Calculated properties

We ran DFT-LDA on MgH3SCl3 (R3m) and found that its inverse absorption coefficient α⁻¹ at 30.4 nm from time-dependent density functional theory is 323.6 nm, its inverse absorption coefficient α⁻¹ at 58.4 nm from time-dependent density functional theory is 12.2 nm, its reflectivity at 30.4 nm (TDDFT) is 0.28 %, its reflectivity at 58.4 nm (TDDFT) is 9.4 % and its optical penetration depth at 30.4 nm divided by that at 58.4 nm is 26.6.

When the barium tantalum sulfide BaTaS3 (P6_3/mmc) is calculated with r²SCAN, the inverse absorption coefficient α⁻¹ at 30.4 nm from time-dependent density functional theory is 37.7 nm, the inverse absorption coefficient α⁻¹ at 58.4 nm from time-dependent density functional theory is 6.9 nm, the reflectivity at 30.4 nm (TDDFT) is 0.31 %, the reflectivity at 58.4 nm (TDDFT) is 21.8 % and the optical penetration depth at 30.4 nm divided by that at 58.4 nm is 5.5.